DFT results

optB88-vdW//rev-vdW-DF2 run on Ti(C6H6)2 adsorbed on the I-precovered Si-terminated C54-TiSi2(111) surface (5.5 I/nm²), in-plane cell area 1.82 nm² (remark: the same calculation in rev-vdW-DF2 missed its lab check on clean surfaces) finished: adsorption energy E_ads (negative = bound) = -1.42 eV
r2SCAN+rVV10 run on SiH(NMe2)3 adsorbed on bare β-Si3N4(0001), adsorbed without dissociation, 0.67/nm² (remark: not checked against measurements; the surface is metastable, as it has a lower form; at best metastable, as a reacted form is lower in r2SCAN+rVV10) finished: adsorption energy (negative if bound) = -3.37 eV
RPBE//rev-vdW-DF2 run on HCHO/Rh(111) with 1.9 EtCp nm⁻² preadsorbed, in-plane cell area 1.57 nm² (remark: the same calculation in rev-vdW-DF2 missed its lab check on clean surfaces) finished: adsorption energy E_ads (negative = bound) = -0.09 eV
RPBE//rev-vdW-DF2 run on N2 adsorbed on the Mo(321) surface precovered with 12.6 × 10^14 NH/cm², in-plane cell area 1.11 nm² (remark: the same calculation in rev-vdW-DF2 missed its lab check on clean surfaces) finished: adsorption energy E_ads (negative = bound) = -0.28 eV, weakening of adsorption relative to the clean surface (positive if weaker) = 0.72 eV
r2SCAN+rVV10 run on MoF6 on the clean bixbyite Y2O3(111) surface, adsorbed without dissociation, 0.52/nm² (remark: not checked against measurements; at best metastable, as a reacted form is lower in r2SCAN+rVV10) finished: adsorption energy (negative if bound) = -3.32 eV
RPBE//rev-vdW-DF2 run on Si2Cl6 on Si-precovered (13.7 nm⁻²), Si-terminated NbSi2(10-12), in-plane cell area 1.53 nm² (remark: the same calculation in rev-vdW-DF2 missed its lab check on clean surfaces; the layer has a lower arrangement that the search missed) finished: adsorption energy E_ads (negative = bound) = 0.39 eV, weakening of adsorption relative to the clean surface (positive if weaker) = -0.04 eV
RPBE//rev-vdW-DF2 run on F-precovered Ru(0001) (11.8 F per nm²) with adsorbed CH3CH2I, in-plane cell area 1.02 nm² (remark: the same calculation in rev-vdW-DF2 missed its lab check on clean surfaces) finished: adsorption energy E_ads (negative = bound) = -0.25 eV, weakening of adsorption relative to the clean surface (positive if weaker) = 0.19 eV
RPBE//rev-vdW-DF2 run on Ir(CH2CHCH2)(CO)3 adsorbed on the Ir(211) surface precovered with 7.7 × 10^14 CO/cm², in-plane cell area 1.82 nm² (remark: the same calculation in rev-vdW-DF2 missed its lab check on clean surfaces; an adsorbed state may be short-lived; it may split as it lands) finished: adsorption energy E_ads (negative = bound) = 1.08 eV, weakening of adsorption relative to the clean surface (positive if weaker) = 2.80 eV